Calculated properties

pristine monoclinic HfO2(-111), surface Hf atom (bonded to 6 O, and to Cl of the adsorbate; 0.9 Å below the adsorbate-free surface's top heavy atom) beside the adsorbed product of the step SiMe3Cl → SiMe3* + Cl*, coverage 0.76 × 10¹⁴ cm⁻² | r2SCAN ΔSCF on r2SCAN+rVV10 geometries (remark: its lab check passed, but had no case like this; the product may have lower forms; less sure for a transition metal in a compound) | Hf 4f7/2 core-level shift with respect to the substrate line 0.18 eV | initial-state contribution to the Hf 4f7/2 core-level shift relative to the substrate peak 0.14 eV | screening component of the substrate-referenced hafnium 4f7/2 binding-energy shift 0.04 eV